When F on O's site in amorphous Hf2Si2O5N2 is calculated with HSE06 (remark: this method failed its lab check in oxides; a learned potential made the glass), the standard deviation of the thermodynamic transition level ε(0/-1) with respect to the VBM, over sites is 0.67 eV and the standard deviation of the thermodynamic transition level ε(+1/-1) with respect to the VBM, over sites is 0.31 eV.
We ran r2SCAN with HSE06's shift on a-Ge$_{30}$Se$_{13}$Te$_{57}$ (remark: a learned potential made the glass; this method failed a lab check: Tauc gap, between like materials) and found that its calculated E$_{Tauc}$ is 0.534 eV.
We ran r2SCAN+rVV10 on a-Ti$_{0.55}$Hf$_{0.45}$O$_{2}$ (remark: a learned potential made the glass) and found that its average BEC of Hf is 5.30 e, its average BEC of O is -2.55 e and its average BEC of Ti is 4.99 e.
We ran r²SCAN on amorphous Ca70Zr30 (remark: a learned potential made the glass; the alloy has partly unmixed; this method failed its lab check) and found that its thermal conductivity at 300 K is 6.57 W m-1 K-1, its electron thermal conductivity at 300 K is 6.16 W m-1 K-1 and its phononic thermal conductivity k$_{ph}$ at 300 K is 0.41 W m-1 K-1.